First-principles data

Formula  System  Method  Remark  Mean bond length of Gd [Å]
tetragonal (P42/nmc) ZrO2:Gd with Gd at a cation-site fraction of 12.5% and compensating V_O at an O-site fraction of 3.12%  epitaxially strained to the (001) plane of the polar phase at 0% biaxial strain, in its own lowest-energy orientation, single Zr28Gd4O62 SQS  r2SCAN+rVV10  the tetragonal cell is distorted, and is tetragonal only on average  2.364